OFR2 predicts that AlZn5SeTe5 in Aem2 (middle pair) (remark: doubtful: it includes the strain energy of another functional's geometry) has a pair interaction energy (negative = attractive) of 0.041 eV. r²SCAN+D3(BJ) gives the point defect Bi(Si) (site 1 of 2) in SiSe2 in P21/c (1 in 8) an a-axis lattice constant of 6.382 Å, a b of 16.95 Å, a c-axis length of 6.196 Å, an average distance from the dopant site to its 4 nearest neighbors of 2.768 Å and a volume change per atom of 1.980 %. LDA predicts that MgSbSe3 in R-3 has a cell volume per atom of 25.0 Å^3/atom. LDA gives TiNb2Ge2 in P4/mbm a density of states within about 0.4 eV of the Fermi energy of 0.444 states/eV per atom. rev-vdW-DF2 predicts that ordered MoSnSe2.5S1.5 in Pm has a cell volume per atom of 22.5 Å^3/atom. r2SCAN predicts that the (11-20) facet of TiIrGe in P-6m2 (10.6 Å film) has a density of states within about 0.2 eV of the Fermi energy of 0.880 states/eV per atom. PET-OMAD-S (machine-learned potential) predicts that the point defect V(Si)^{0} (9-fold site) in YRh6Si4 in P-6m2 (33-atom cell, from the pure elements) has a formation energy of 4.47 eV. PET-OMAD-S (machine-learned potential) gives ordered In0.1Ga0.1Al0.8As0.8Sb0.2 in C2 a formation enthalpy of -0.33 eV/atom. r²SCAN+D4 predicts that a 2D sheet of Sb2Se2S (remark: doubtful: it includes the strain energy of another functional's geometry) has a mixing enthalpy ΔH_mix with respect to Sb2S3 and Sb2Se3 in the same 2D structure of 5.358 meV atom⁻¹. PBEsol gives the point defect O(C) in Ti2GaC MAX phase in P63/mmc (1 in 8) a substitution energy E_sub of -3.71 eV. PBEsol predicts that the point defect V(In)^{0} (site 4 of 4) in In4Ga3As7 in P1 (28-atom cell, from the pure elements) has a formation energy of 2.99 eV. rMS-RPBEl predicts that the point defect Ag(i)^{0} in PdAuAg6 in P-6m2 (24-atom cell) has a density of states within about 0.4 eV of the Fermi energy of 0.277 states/eV per atom. PBEsol predicts that the (110) surface of RuNi2Cu in P4/mmm (3.6 Å film) has a density of states within about 0.2 eV of the Fermi energy of 1.237 states/eV per atom. r²SCAN+rVV10 gives a 2D sheet of TaNi2Te2 in Pnma (1 layer) a cleaving energy of 0.37 J/m^2. HSE06 gives a neutral As-on-Cd antisite in BeCdGe2As4 in I-4 (32-atom cell) a theoretical gap between the highest occupied and lowest unoccupied levels of 0.000 eV. HSE06 predicts that the (100) facet of SrMnSi in P4/nmm (7.9 Å film) has a density of states within about 0.2 eV of the Fermi energy of 0.268 states/eV per atom, a spin polarisation of the electronic states near the Fermi level of 21.84 % and a largest atomic spin magnetic moment of 3.359 μB.